Calculated properties

GAM run on AgBSe2 (space group C2/m) finished: formation energy per atom = 0.09 eV/atom
r²SCAN run on Rh2CdHg3 (space group Cmmm) finished: formation energy per atom = 0.06 eV/atom
HSE run on CdZnS2 (space group Cm) finished: formation energy per atom = -0.87 eV/atom
PET-OMat-S (machine-learned potential) run on In₅GaN₂Bi₄ (space group C2, #5) finished: formation energy per atom = 0.14 eV/atom
DFT-LDA run on BaMgTe2 (space group R-3m) finished: formation energy per atom = -1.34 eV/atom
PET-OMat-S+D3(BJ) (machine-learned potential) run on InSbSe3 (space group Cmc21) finished: formation energy per atom = -0.38 eV/atom
r²SCAN run on B₃P₂Sb (space group P3m1, #156) finished: formation energy per atom = -0.06 eV/atom
rVV10 run on SnPdTe₃S (space group Cm, #8) finished: formation energy per atom = -0.16 eV/atom
GGA-PBEsol run on YSc3Cu4 (space group P4/mmm) finished: formation energy per atom = -0.25 eV/atom
r2SCAN+D3(BJ) run on CsMgAgS₂ (space group Cmme, #67) finished: formation energy per atom = -1.25 eV/atom
r2SCAN+SOC run on Cs₂HgGeSe₄ (space group I-42m, #121) finished: formation energy per atom = -0.85 eV/atom
SevenNet-l3i5 (machine-learned potential) run on Ba₂SeS₂ (space group Cmc2₁, #36) finished: formation energy per atom = -1.62 eV/atom
GGA-PBEsol run on HfNbN₂ (space group Pmm2, #25) finished: formation energy per atom = -1.39 eV/atom
r²SCAN run on Sn₃S₂Se₂Te₂ (space group P3m1, #156) (remark: doubtful: it includes the strain energy of another functional's geometry) finished: formation energy per atom = -0.29 eV/atom
PET-MAD-S 1.6 (machine-learned potential) run on Hg4SSe2Te (space group P2/m) finished: formation energy per atom = -0.07 eV/atom
PET-OMAD-S (machine-learned potential) run on CuSiBiS (space group R3m, #160) finished: formation energy per atom = -0.04 eV/atom
GGA-PBEsol run on MgGe₂Zn₄O₇ (space group R3m, #160) finished: formation energy per atom = -1.37 eV/atom
DFT-LDA run on Ba₄SSe₃ (space group Cmmm, #65) (remark: doubtful: it includes the strain energy of another functional's geometry) finished: formation energy per atom = -2.11 eV/atom
DFT-LDA run on CdPbGeO₄ (space group Pmc2₁, #26) finished: formation energy per atom = -1.14 eV/atom
r2SCAN+D4+SOC run on Au₂GaAlSe₄ (space group I-42m, #121) finished: formation energy per atom = -0.41 eV/atom
vdW-DF3-opt1 run on Pd2AuZn3 (space group P4/mmm) finished: formation energy per atom = -0.43 eV/atom
HSE run on Ru₃Ni (space group P-6m2, #187) (remark: doubtful: it includes the strain energy of another functional's geometry) finished: formation energy per atom = 0.15 eV/atom
r2SCAN+D3(BJ)-ATM run on NaLi2Se2S7 (space group Imm2) finished: formation energy per atom = -0.56 eV/atom
GGA-PBEsol run on YAgSeS (space group P3m1, #156), superlattice, 2/2 stacking finished: formation energy per atom = -1.28 eV/atom
rev-vdW-DF2 run on K₃ScBr₆ (space group C2/m, #12) finished: formation energy per atom = -2.07 eV/atom
r²SCAN run on Li₂PdO₃ (space group C2/m, #12) finished: formation energy per atom = -1.45 eV/atom
HSE run on Sc₂NiAl (space group P4/mmm, #123) finished: formation energy per atom = -0.52 eV/atom
GGA-PBEsol run on Ag2In2Se3S (space group Pm) finished: formation energy per atom = -0.33 eV/atom
GGA-PBEsol run on Sn₃PbS₂Se₂ (space group C2/m, #12) finished: formation energy per atom = -0.47 eV/atom
HSE run on LuInV₂O₈ (space group I-4m2, #119) finished: formation energy per atom = -2.57 eV/atom
r²SCAN run on MgZn₃Se₃Te (space group Pmm2, #25) finished: formation energy per atom = -0.91 eV/atom
r²SCAN run on InBSb₂ (space group C222, #21) finished: formation energy per atom = 0.57 eV/atom